| compound | case | method | remark | max. Ru-Cl bond length (adsorbate) [Å] |
|---|---|---|---|---|
| RuCl2(CO)3 adsorbed on Ru/Si-terminated CsCl-type RuSi(110) precovered with 16.5 Ru per nm² | 0.97 nm² cell | rev-vdW-DF2 | the program warned about an electronic state; an adsorbed state may be short-lived; it may split as it lands | 2.75 |